{"formula": "orthorhombic ruthenium tungsten oxide RuWO₅", "sg": "Amm2", "case": "-0.75% biaxial strain in the (100) plane, indexed on the ordered cell", "xc": "PBEsol", "lattice constant a [Å]": 3.737, "lattice constant b [Å]": 3.880, "lattice constant c [Å]": 12.20}
{"formula": "tetragonal vanadium cobalt antimonide V₄Co₅Sb₅", "sg": "I4̄", "case": "Hf_V center, substituted fraction x = 1/8", "xc": "r2SCAN", "computed widest gap near the Fermi level [eV]": 0.835, "computed gap between filled and empty levels [eV]": 0.000}
{"formula": "hexagonal lanthanum niobium silicide LaNbSi₃", "sg": "P6₃/mmc", "case": "Sr_La center, substituted fraction x = 1/6", "xc": "r2SCAN+SOC", "density of states within about 0.4 eV of the Fermi level [states/eV per atom]": 0.402}
{"formula": "tetragonal lithium manganese antimonide LiMnSb", "sg": "P4/nmm", "case": "S_Sb center, substituted fraction x = 1/8", "xc": "HSE06", "remark": "doubtful: it includes the strain energy of another functional's geometry", "substitution energy [eV]": -0.1}
{"formula": "tetragonal rubidium gold sulfide RbAuS₂", "sg": "P4/mbm", "xc": "r2SCAN", "volume [Å³ per atom]": 27}
{"formula": "Ta₂Fe₃Co intermetallic", "case": "slab cut parallel to the (101̄0) plane, ca. 12 Å thick, in the ordered crystal's own setting, outermost Fe sites occupied by Mn", "xc": "HSE06", "density of states within about 0.2 eV of the Fermi level [states/eV per atom]": 0.514, "spin polarisation near the Fermi level [%]": 9.22, "largest spin moment on one atom [μB]": 3.923}
{"formula": "orthorhombic Fe₇Co intermetallic", "sg": "Pmmm", "case": "Ga_Co center, substituted fraction x = 1/4", "xc": "PBEsol", "lattice constant a [Å]": 2.804, "lattice constant b [Å]": 3.955, "lattice constant c [Å]": 7.923, "mean distance from the doped site to its 8 nearest neighbours [Å]": 2.464, "change in volume per atom [%]": 0.643}
{"formula": "orthorhombic ordered GaSe₀.₅S₀.₅", "sg": "Pmn2₁", "case": "freestanding sheet, 1L", "xc": "r2SCAN+D3(BJ)", "ionization potential [eV]": 6.2}
{"formula": "tetragonal NiTeO", "sg": "P4/nmm", "xc": "OFR2", "density of states within about 0.4 eV of the Fermi level [states/eV per atom]": 0.696}
{"formula": "monoclinic TiHfSe₃Te", "sg": "P2₁/m", "case": "substitutional vanadium impurity at the Ti site, substituted fraction x = 1/4", "xc": "r2SCAN+D3(BJ)", "spin polarisation near the Fermi level [%]": 38.78, "net spin moment of the cell [μB]": 1.684, "largest spin moment on one atom [μB]": 1.728}
{"formula": "Pt8Ag", "sg": "P-31m", "xc": "SevenNet-l3i5 (machine-learned potential)", "lowest optical phonon at the zone centre (negative if imaginary) [cm⁻¹]": 68.32}
{"formula": "orthorhombic silver indium hafnium sulfide AgInHfS₃", "sg": "Cmcm", "xc": "r2SCAN", "lattice constant a [Å]": 3.637, "lattice constant b [Å]": 15.29, "lattice constant c [Å]": 10.01, "density [g/cm³]": 5.937, "mean distance to the nearest neighbour [Å]": 2.540, "shortest distance between two atoms [Å]": 2.491}
{"formula": "Gd2GeO5", "sg": "P21/c", "case": "W substituting for Ge, 1 in 4", "xc": "PBEsol", "lattice constant a [Å]": 9.446, "lattice constant b [Å]": 7.038, "lattice constant c [Å]": 6.801, "mean distance from the doped site to its 4 nearest neighbours [Å]": 1.900, "change in volume per atom [%]": 3.907}
{"formula": "tetragonal lithium indium aluminum selenide Li₂InAlSe₄", "sg": "I4̄2m", "case": "neutral v_In center, periodic cell with 40 atoms", "xc": "AK13", "net spin moment of the cell [μB]": 1, "largest spin moment on one atom [μB]": 0.293}
{"formula": "ScBiSb2Se6", "sg": "Cm", "xc": "HISS", "computed band gap [eV]": 1.4}
{"formula": "BiRhBr6", "sg": "C2", "case": "sheet, 2 layers", "xc": "TM", "ionization potential [eV]": 6.3}
{"formula": "monoclinic ordered Ba₀.₅Ca₀.₅N₂", "sg": "C2", "case": "neutral Ca_Ba center, periodic cell with 24 atoms", "xc": "LDA", "density of states within about 0.4 eV of the Fermi level [states/eV per atom]": 0.476}
{"formula": "orthorhombic yttrium indium nitride YIn₂N₃", "sg": "Immm", "xc": "HSE06", "computed band gap [eV]": 1.3}
{"formula": "rhombohedral TiW₆ intermetallic", "sg": "R3̄m", "case": "neutral v_Ti center, periodic cell with 28 atoms", "xc": "HISS", "density of states within about 0.4 eV of the Fermi level [states/eV per atom]": 0.425}
{"formula": "AlIn4NAs3Sb", "sg": "Cm", "xc": "PET-OMAD-S (machine-learned potential)", "bulk modulus [GPa]": 60}
{"formula": "(112̄0) rhombohedral barium nickel germanide BaNi₂Ge surface", "sg": "R3̄m", "case": "t_film = 4.1 Å", "xc": "r2SCAN", "work function [eV]": 2.9}
{"formula": "tetragonal strontium oxide SrO", "sg": "P4₂/mnm", "xc": "optPBE-vdW", "energy of formation [eV per atom]": -2.8, "expt.": "SrO (NaCl type, Fm-3m): formation enthalpy -592 kJ/mol, or -3.068 eV/atom (298 K)"}
{"formula": "(110) orthorhombic zirconium tantalum silicide Zr₃TaSi₂ surface", "sg": "Fmm2", "case": "t_film = 11.3 Å", "xc": "r2SCAN", "density of states within about 0.2 eV of the Fermi level [states/eV per atom]": 0.672}
{"formula": "hexagonal iron silicide Fe₅Si₃", "sg": "P6₃/mcm", "case": "Nb_Fe center (8-fold site), substituted fraction x = 1/20", "xc": "HISS", "density of states within about 0.4 eV of the Fermi level [states/eV per atom]": 0.189, "spin polarisation near the Fermi level [%]": 3.19, "net spin moment of the cell [μB]": 41.02, "largest spin moment on one atom [μB]": 2.735}